Calculated properties

DFT-HSE06 run on V_O near the orthorhombic Hf0.5Zr0.5O2(100)/amorphous Al2O3 interface, z = 1.9 Å into a-Al2O3 (z = 0 at interface 2), bonding neighbors: 3 Al (remark: one site in one model; shallow levels aren't counted; a lower structure may be missing) finished: q_stable at E_F = E_VBM of orthorhombic Hf0.5Zr0.5O2 = 2 e, favored charge state at E_F = E_C of orthorhombic Hf0.5Zr0.5O2 = 0.00 e